DFT results

Compound	System	Method	Remark	Quadrupole coupling C_Q of ¹⁷O [MHz]
InGaZnO4 (amorphous, quench rate = 270 K/ps)	O atom (bonded to 1 In, 1 Ga and 2 Zn; to 1 In, 1 Ga and 1 Zn without the defect; 3.74 Å from the defect) at interstitial H (charge -1; as a hydroxyl; nearest metals Zn at 2.4 Å, Zn at 2.5 Å, Ga at 2.5 Å, Zn at 2.9 Å and Zn at 3.1 Å)	HSE06 on r2SCAN geometries	such values missed their lab check; a learned potential made the glass; metals trap two of the electrons, and in HSE06 such forms are almost never as stable as charge +1	1.95